Simulation summary

[SevenNet-l3i5 (machine-learned potential)] tetragonal TiCu3Ga4 (space group No. 123): formation energy from the elements = -0.16 eV atom⁻¹
[TM] hexagonal Ni6HfAl (space group No. 187): formation energy from the elements = -0.41 eV atom⁻¹
[PET-OMat-S+D3(BJ) (machine-learned potential)] CsKMg2As2 (space group P4mm): formation energy from the elements = -0.67 eV atom⁻¹
[DFT-LDA] rhombohedral ScInS2 (space group No. 166) (remark: doubtful: it includes the strain energy of another functional's geometry): formation energy from the elements = -1.41 eV atom⁻¹
[PET-MAD-S 1.6 (machine-learned potential)] hexagonal LiAuTe (space group No. 186): formation energy from the elements = -0.57 eV atom⁻¹
[GGA-PBEsol] orthorhombic LaIn2 (space group No. 74): formation energy from the elements = -0.56 eV atom⁻¹
[GGA-PBEsol] orthorhombic Hf3GeO8 (space group No. 47): formation energy from the elements = -3.00 eV atom⁻¹
[optB88-vdW] cubic ScPtPdIn (space group No. 216): formation energy from the elements = -0.92 eV atom⁻¹
[optB88-vdW] trigonal HfZrTiSe6 (space group No. 149): formation energy from the elements = -1.36 eV atom⁻¹
[HSE] CaAg5Si (space group P4/mmm) (remark: doubtful: it includes the strain energy of another functional's geometry): formation energy from the elements = 0.05 eV atom⁻¹
[vdW-DF3-opt2] Cs2TeCl4I2 (space group I4/m) (remark: doubtful: it includes the strain energy of another functional's geometry): formation energy from the elements = -1.40 eV atom⁻¹
[SG4] tetragonal Ca2RhAuN (space group No. 123): formation energy from the elements = -0.67 eV atom⁻¹
[BEEF-vdW] HfNb3CN3 (space group Pm-3m): formation energy from the elements = -1.04 eV atom⁻¹
[GGA-PBEsol] tetragonal ordered LaIn0.5Ga0.5 (space group No. 123): formation energy from the elements = -0.54 eV atom⁻¹
[HSE] SnGe3Pb8 (space group P3m1) (remark: doubtful: it includes the strain energy of another functional's geometry): formation energy from the elements = 0.26 eV atom⁻¹
[DFT-LDA] SrMg2InZn (space group I4mm): formation energy from the elements = -0.26 eV atom⁻¹
[DFT-LDA] pyrite-type zinc diselenide (remark: doubtful: it includes the strain energy of another functional's geometry): formation energy from the elements = -0.32 eV atom⁻¹
[GGA-PBEsol] hexagonal CaNiZn4 (space group No. 187): formation energy from the elements = -0.26 eV atom⁻¹
[r²SCAN] SnCo3Ge2 (space group P6/mmm): formation energy from the elements = -0.08 eV atom⁻¹
[MACE-MPA-0 (machine-learned potential)] monoclinic ordered Zn0.5Hg0.5S0.5Se0.5 (space group No. 9): formation energy from the elements = -0.46 eV atom⁻¹
[HSE] orthorhombic Sc4LiCu (space group No. 65): formation energy from the elements = -0.02 eV atom⁻¹
[r²SCAN] In2AlP2As (space group I-4m2): formation energy from the elements = -0.47 eV atom⁻¹
[r²SCAN] orthorhombic Ti2GeSi2 (space group No. 71): formation energy from the elements = -0.47 eV atom⁻¹
[GGA-PBEsol] tetragonal SrAuAl3 (space group No. 107): formation energy from the elements = -0.51 eV atom⁻¹